Calculated properties

According to HSE06 on r2SCAN geometries, an In atom (neighbours O at 2.04, 2.04, 2.14, 2.15 and 2.31 Å; nearest metal Ga at 2.84 Å; 2.7 Å from the defect) at interstitial H (charge +1; as a hydroxyl; nearest metals Ga at 2.4 Å, Ga at 2.6 Å, In at 2.7 Å, In at 2.8 Å and In at 2.8 Å) in amorphous InGaZnO₄ (remark: such values missed their lab check, which had only other elements; a learned potential made the glass) has a C_Q (e²qQ/h) of ¹¹⁵In of 240 MHz and an electric-field-gradient (EFG) asymmetry η of 0.68.
According to LAK on r2SCAN geometries, an In atom (neighbours O at 2.09, 2.14, 2.19, 2.19 and 2.64 Å; H at 1.85 Å; nearest metal In at 3.12 Å; 1.85 Å from the defect) at an O vacancy holding one H (charge +1; as H on metal; the missing O was bonded to 3 In; nearest metals In at 1.6 Å, In at 2.2 Å, In at 2.4 Å, In at 3.1 Å and In at 3.8 Å) in amorphous In2O3 (remark: such values missed their lab check, which had only other elements; a learned potential made the glass; includes a lasting rearrangement of the glass) has a C_Q (e²qQ/h) of ¹¹⁵In of -206 MHz and an electric-field-gradient (EFG) asymmetry η of 0.60.
At the LAK on r2SCAN geometries level, an In atom (bonded to 6 O; 3.20 Å from the defect) at interstitial H (charge -1; as a hydroxyl; nearest metals Zn at 2.3 Å, Zn at 2.3 Å, Zn at 2.5 Å, In at 2.7 Å and In at 3.1 Å) in amorphous 4:2:3 indium-gallium-zinc oxide (remark: such values missed their lab check, which had only other elements; a learned potential made the glass; it may ionize in a larger cell; metals trap two of the electrons, and in HSE06 such forms are almost never as stable as charge +1) shows a C_Q (e²qQ/h) of ¹¹⁵In of 131 MHz.
At the HSE06 on r2SCAN geometries level, an In atom (bonded to 5 O; to 6 O without the defect; 2.42 Å from the defect) at an O vacancy (charge 0; the missing O was bonded to 4 In; nearest metals In at 1.8 Å, In at 2.2 Å, In at 2.3 Å, In at 2.4 Å and Ga at 3.6 Å) in amorphous In-Ga-O with In:Ga = 3:1 (remark: such values missed their lab check, which had only other elements; a learned potential made the glass) shows a C_Q (e²qQ/h) of ¹¹⁵In of -253 MHz.
According to r2SCAN meta-GGA, an In atom (bonded to 5 O; 3.10 Å from the defect) at interstitial H (charge +1; as a hydroxyl; nearest metals Zn at 2.5 Å, Zn at 2.5 Å, In at 2.8 Å, In at 2.9 Å and In at 3.1 Å) in amorphous In-Zn-O with In:Zn = 1:1 (remark: such values missed their lab check, which had only other elements; a learned potential made the glass) has a C_Q (e²qQ/h) of ¹¹⁵In of 241 MHz and an electric-field-gradient (EFG) asymmetry η of 0.36.
At the r2SCAN with semicore states level, an In atom (bonded to 6 O at 2.13 to 2.47 Å) in amorphous 2:1:1 indium-gallium-zinc oxide (defect-free, quenched sample 7) (remark: such values missed their lab check, which had only other elements; a learned potential made the glass) shows a C_Q (e²qQ/h) of ¹¹⁵In of -193 MHz.
According to LAK on r2SCAN geometries, an In atom (with a share of the trapped electrons; neighbours O at 2.11, 2.11, 2.14 and 2.33 Å; nearest metal In at 3.01 Å; 2.08 Å from the defect) at an O vacancy (charge 0; the missing O was bonded to 4 In; nearest metals In at 1.9 Å, In at 2.1 Å, In at 2.3 Å, In at 2.3 Å and In at 3.4 Å) in amorphous 10:1:1 indium-gallium-zinc oxide (remark: such values missed their lab check, which had only other elements; a learned potential made the glass) has a C_Q (e²qQ/h) of ¹¹⁵In of 198 MHz and an electric-field-gradient (EFG) asymmetry η of 0.29.